ordered Hf0.75Ti0.25S0.5Se1.5 (space group P3m1) / TASK / calculated maximum gap around the Fermi energy: 0.542 eV / calculated energy gap between occupied and unoccupied states: 0.542 eV
PtYAs (space group P6_3/mmc), neutral As(Pt) center, 36-atom cell, from the pure elements / r²SCAN+SOC (remark: doubtful: it includes the strain energy of another functional's geometry) / energy of formation: 2.36 eV
GeSi2 (space group Fmmm), As(Ge) center (next to 2 Ge and 2 Si), 1 in 12 / HSE / substitutional energy: 0.47 eV
InP (space group P4_2/mnm), (001) slab, 18.7 Å film / vdW-DF3-opt2 (remark: doubtful: it includes the strain energy of another functional's geometry) / specific surface energy: 0.72 J/m^2; vs experiment: InP (F-43m): surface energy = 0.86 J/m² (single crystal, (110) face, indentation bend fracture)
tetragonal spinel Rh2NiO4 / r²SCAN / largest on-site spin moment: 1.492 Bohr magnetons
tetragonal TiPbO3 (space group P4mm), substitutional vanadium on the Ti site, 25% V / GGA-PBEsol (remark: doubtful: it relaxed to a cell whose proportions differ from the given one's by over 8%) / total spin moment ms of the cell: 1 Bohr magnetons / largest on-site spin moment: 0.657 Bohr magnetons
RhCo3 (space group Pm-3m), Au substituting for Rh, 1 in 8 / PBEsol+DMFT / highest long-lived on-site d-electron moment in the paramagnetic (PM) phase: 0.788 Bohr magnetons / max. d-shell μ_inst: 1.647 Bohr magnetons
AgPd4Sc3 (space group R-3m), Cu(Pd) center (next to 3 Ag, 6 Pd and 5 Sc), 1 in 16 / r²SCAN / a-axis length: 4.605 Å / c lattice constant: 22.43 Å / average bond length at the dopant site (14 nearest neighbors): 2.996 Å / volumetric strain based on volume per atom: -0.418 %
MnSc11Mg6Si12 (space group Amm2) / HSE / density of states N(E) averaged over approximately EF ± 0.4 eV: 0.297 states/eV per atom / electron spin polarization in an energy window around EF: 8.03 % / largest on-site spin moment: 4.337 Bohr magnetons
ZrP (space group R3m), Sb(P) center (site 2 of 2), 1 in 14 / PET-OMAD-S (machine-learned potential) / substitutional energy: 2.56 eV
ordered Mg0.25Zn0.75Rh (space group R-3m), (11-20) slab, 10.6 Å film / HSE / density of states N(E) averaged over approximately EF ± 0.2 eV: 0.406 states/eV per atom
AgPt2Se4 (space group I4_1/amd), Pd(Pt) center, 1 in 8 / r²SCAN / substitutional energy: 0.07 eV